First-principles data

Formula; Method; Remark; Result; lab value
B4C(010)/ThS2(100) heterojunction; r2SCAN+rVV10 with HSE06 band edges; -; "valence offset (film less substrate) 0.11 eV; conduction offset (film less substrate) 2.24 eV"; -
interface of β-Al0.75In0.5Ga0.75O3 with β-Al0.25In0.25Ga1.5O3, strained to β-Ga2O3 (001); a dielectric-dependent hybrid with spin–orbit coupling; this method failed a lab check: barrier for holes; hole barrier from the first layer into the second 0.107 eV; -
P-3m1 La2O3(01-11) on Pnma BaCu2S2(101); r2SCAN+rVV10; -; "work of separation 1.14 J/m²; shortest distance across 2.10 Å; interface dipole -1.47 eV"; -
cubic CdS(110)/CuInSe2(110) heterojunction; r2SCAN+rVV10; this method missed its lab check; conduction offset (film less substrate) 0.15 eV; the interface of CdS with CuInSe2: conduction band offset = 0 eV (in size, film, Cu-poor polycrystalline CuInSe2, chemical-bath CdS, S/Se intermixed interface, inverse photoemission and photoemission)